Formula & Symmetry & Theory & Lowest ω_opt(Γ) (< 0 if imaginary) [cm^-1] & Isotropic average of the lattice thermal conductivity tensor at 300 K [W/m·K] & κ_L (⊥ c, 300 K) [W/m·K] & c-axis component of the lattice thermal conductivity tensor at 300 K [W/m·K] & Mean phonon thermal conductivity κ_ph at 300 K, excluding phonon-isotope scattering [W/m·K] \\
\hline
Sr2ZnN2 & I4/mmm & DFT-PBEsol & 110.2 & 6.433 & 5.826 & 7.646 & 6.584 \\
Zn2SeTe & P-4m2 & DFT-PBEsol & 56.88 & 12.45 & 12.62 & 12.10 & 12.92 \\